Calculated properties

transition-state theory on HSE06-D3(BJ)//r2SCAN+rVV10 with a ωB97M-V cluster correction gives the reaction O-H* + SiH2(NEt2)2 → O-SiH(NEt2)2* + H2 (first ligand exchange) on amorphous SiO2 with 4.1 OH per nm² (1.45 nm² cell) (remark: r2SCAN+rVV10 missed its lab check on barriers; one patch of a glass that a learned potential made) a log_10 k(100 °C) for barrier crossing by the adsorbed reactant (k in s⁻¹) of -7.1, a log_10 k(200 °C) for barrier crossing by the adsorbed reactant (k in s⁻¹) of -3.0, a log_10 k(300 °C) for barrier crossing by the adsorbed reactant (k in s⁻¹) of -0.4 and a log_10 k(400 °C) for barrier crossing by the adsorbed reactant (k in s⁻¹) of 1.5.